Simulation summary

Compound & Symmetry & System & Functional & Remark & Result \\
\hline
Ta4Cr3 & I4/mmm & on the lattice of Ta4Mo3 & WC & - & near-Fermi-level density of states (DOS, window half-width ≈ 0.2 eV) 1.327 states/eV per atom \\
intermetallic ScNb$_2$Mn$_3$ & P4/mmm, #123 & - & hybrid DFT (HSE06) & - & near-Fermi-level density of states (DOS, window half-width ≈ 0.2 eV) 0.567 states/eV per atom; DOS spin polarization near E$_F$ -14.85 %; max. atomic spin moment m$_s$ 3.936 μB \\
intermetallic HfIr$_3$ & Pm$\bar{3}$m, #221 & - & SOGGA & - & near-Fermi-level density of states (DOS, window half-width ≈ 0.2 eV) 0.670 states/eV per atom; ⟨v$_F$⟩ 5.127 10⁵ m/s \\
Ti$_2$IrSi$_3$ (titanium iridium silicide) & P4/mmm, #123 & - & DFT (LDA) & - & near-Fermi-level density of states (DOS, window half-width ≈ 0.2 eV) 0.531 states/eV per atom \\
intermetallic IrPtCu & P4/nmm, #129 & - & PBEsol+SOC & - & near-Fermi-level density of states (DOS, window half-width ≈ 0.2 eV) 0.648 states/eV per atom \\
TiNbAl4 & F-43m & - & PBEsol+SOC & - & near-Fermi-level density of states (DOS, window half-width ≈ 0.2 eV) 0.481 states/eV per atom \\
LaRhP (lanthanum rhodium phosphide) & P$\bar{6}$m2, #187 & - & rev-vdW-DF2 & - & near-Fermi-level density of states (DOS, window half-width ≈ 0.2 eV) 0.680 states/eV per atom; ⟨v$_F$⟩ 4.026 10⁵ m/s \\
intermetallic TaNbRu$_4$Rh$_2$ & P4/mmm, #123 & - & DFT-PBEsol & - & near-Fermi-level density of states (DOS, window half-width ≈ 0.2 eV) 0.943 states/eV per atom; Hill-averaged shear modulus G$_H$ 150.7 GPa; Young's modulus E in the Hill approximation 386.8 GPa; elastic modulus C$_{11}$ 535.2 GPa; elastic modulus C$_{12}$ 126.0 GPa; elastic modulus C$_{13}$ 234.0 GPa \\
Cd$_4$SnSe$_5$ (cadmium tin selenide) & I4/mmm, #139 & - & DFT-PBEsol & - & near-Fermi-level density of states (DOS, window half-width ≈ 0.2 eV) 0.173 states/eV per atom; Hill-averaged shear modulus G$_H$ 29.39 GPa; Young's modulus E in the Hill approximation 76.96 GPa; elastic modulus C$_{11}$ 101.8 GPa; elastic modulus C$_{12}$ 59.15 GPa; elastic modulus C$_{13}$ 38.77 GPa \\
Ge$_2$S$_3$Te & Pm, #6 & lattice fixed to that of Hf$_2$S$_3$Te & HSE06+D3(BJ) & - & near-Fermi-level density of states (DOS, window half-width ≈ 0.2 eV) 0.176 states/eV per atom \\
intermetallic VCr$_2$ & C2/m, #12 & - & r²SCAN+rVV10 & - & near-Fermi-level density of states (DOS, window half-width ≈ 0.2 eV) 0.561 states/eV per atom \\
CaAgSiGe$_2$ & I4mm, #107 & - & DFT (r2SCAN) & - & near-Fermi-level density of states (DOS, window half-width ≈ 0.2 eV) 0.222 states/eV per atom; Drude ħω_p (rms average over x, y and z) 5.530 eV; in-plane Drude plasma frequency 6.603 eV; intraband plasma frequency ω$_p$ (E ∥ c) 2.135 eV; ⟨ρλ⟩ (orientational average) 18.72 10⁻¹⁶ Ω m²; product of resistivity and electron mean free path in the ab plane 13.60 10⁻¹⁶ Ω m² \\
Rh3Al5 & P-6m2 & - & optB86b-vdW & doubtful & near-Fermi-level density of states (DOS, window half-width ≈ 0.2 eV) 0.533 states/eV per atom \\
ZnSiAs$_2$ & R3m, #160 & ε$_{biax}$ = -1% in the (11$\bar{2}$0) plane & DFT-PBEsol & - & near-Fermi-level density of states (DOS, window half-width ≈ 0.2 eV) 0.143 states/eV per atom; E(ε) − E(0) 1.581 meV per atom; average in-plane stress (tensile positive) -1.148 GPa \\
intermetallic VRh & P2/m, #10 & ε$_{biax}$ = +2% in the (001) plane & r²SCAN+SOC & - & near-Fermi-level density of states (DOS, window half-width ≈ 0.2 eV) 0.730 states/eV per atom; E(ε) − E(0) 13.74 meV per atom; average in-plane stress (tensile positive) 7.695 GPa \\
intermetallic RuNi$_2$Cu & P$\bar{6}$m2, #187 & (11$\bar{2}$0)-plane biaxial strain: +1%, cell clamped out of plane & DFT (LDA) & - & near-Fermi-level density of states (DOS, window half-width ≈ 0.2 eV) 1.103 states/eV per atom; ⟨v$_F$⟩ 3.138 10⁵ m/s \\
intermetallic Ir$_4$Cu$_3$ & R3, #146 & at 20 GPa & hybrid DFT (HSE06) & - & near-Fermi-level density of states (DOS, window half-width ≈ 0.2 eV) 0.615 states/eV per atom \\
intermetallic MnNiIrSn & Pmmm, #47 & - & DFT (r2SCAN) & - & near-Fermi-level density of states (DOS, window half-width ≈ 0.2 eV) 0.376 states/eV per atom; ⟨v$_F$⟩ 5.412 10⁵ m/s; DOS spin polarization near E$_F$ -8.12 %; max. atomic spin moment m$_s$ 3.951 μB \\
Sb4AlN5 & R3m & on the lattice of In4AlN5 & hybrid DFT (HSE06) & - & near-Fermi-level density of states (DOS, window half-width ≈ 0.2 eV) 0.272 states/eV per atom \\
Nb2VRh & P4/mmm & +1.5% biaxial strain in the (001) plane & WC & - & near-Fermi-level density of states (DOS, window half-width ≈ 0.2 eV) 0.904 states/eV per atom; ⟨v$_F$⟩ 2.950 10⁵ m/s; E(ε) − E(0) 6.165 meV per atom; average in-plane stress (tensile positive) 4.366 GPa \\
intermetallic Ti$_3$Rh$_2$Pt & P4/mmm, #123 & - & DFT-PBEsol & - & near-Fermi-level density of states (DOS, window half-width ≈ 0.2 eV) 1.112 states/eV per atom; Hill-averaged shear modulus G$_H$ 61.19 GPa; Young's modulus E in the Hill approximation 167.3 GPa; elastic modulus C$_{11}$ 295.0 GPa; elastic modulus C$_{12}$ 138.8 GPa; elastic modulus C$_{13}$ 183.2 GPa \\
Mg2CoAg & P4/mmm & - & PBEsol+SOC & - & near-Fermi-level density of states (DOS, window half-width ≈ 0.2 eV) 0.614 states/eV per atom \\
intermetallic MoCo$_2$ & Immm, #71 & ε$_{biax}$ = +1% in the (001) plane & BLYP & - & near-Fermi-level density of states (DOS, window half-width ≈ 0.2 eV) 1.366 states/eV per atom; ⟨v$_F$⟩ 2.702 10⁵ m/s; DOS spin polarization near E$_F$ -38.31 %; max. atomic spin moment m$_s$ 0.641 μB \\
intermetallic Mn$_2$FeRu & Pmm2, #25 & at 4 GPa & rev-vdW-DF2 & - & near-Fermi-level density of states (DOS, window half-width ≈ 0.2 eV) 1.153 states/eV per atom; ⟨v$_F$⟩ 3.261 10⁵ m/s \\
intermetallic BaLaCu$_4$ & P6/mmm, #191 & - & DFT (r2SCAN) & doubtful & near-Fermi-level density of states (DOS, window half-width ≈ 0.2 eV) 0.566 states/eV per atom \\
Sc$_3$N$_2$S & Immm, #71 & - & DFT (r2SCAN) & - & near-Fermi-level density of states (DOS, window half-width ≈ 0.2 eV) 0.228 states/eV per atom \\
VMoP$_2$ (vanadium molybdenum phosphide) & Pmc2$_1$, #26 & - & DFT-PBEsol & - & near-Fermi-level density of states (DOS, window half-width ≈ 0.2 eV) 0.605 states/eV per atom; Hill-averaged shear modulus G$_H$ 127.4 GPa; Young's modulus E in the Hill approximation 314.0 GPa; ν$_{VRH}$ 0.232; isotropic aggregate V$_P$ 7.554 km s⁻¹; transverse sound velocity v$_t$ of the polycrystalline aggregate 4.461 km s⁻¹ \\
intermetallic NbPt & Pmma, #51 & uniaxial [001] strain of +0.8% & LDA (VWN) & - & near-Fermi-level density of states (DOS, window half-width ≈ 0.2 eV) 0.868 states/eV per atom; ⟨v$_F$⟩ 3.997 10⁵ m/s \\
intermetallic NbRuAl & Cmcm, #63 & - & TM & - & near-Fermi-level density of states (DOS, window half-width ≈ 0.2 eV) 0.467 states/eV per atom \\
CaCuF$_6$ (calcium copper fluoride) & R$\bar{3}$, #148 & - & MS1 & doubtful: the average over energy may be far from the value at the Fermi level itself, and can even change the other way & near-Fermi-level density of states (DOS, window half-width ≈ 0.2 eV) 0.643 states/eV per atom \\
intermetallic Ir$_4$NbV$_3$ & I4/mmm, #139 & - & r²SCAN+rVV10 & - & near-Fermi-level density of states (DOS, window half-width ≈ 0.2 eV) 0.992 states/eV per atom \\
intermetallic PdPt$_3$Zn$_4$ & P4/mmm, #123 & - & DFT (LDA) & - & near-Fermi-level density of states (DOS, window half-width ≈ 0.2 eV) 0.194 states/eV per atom \\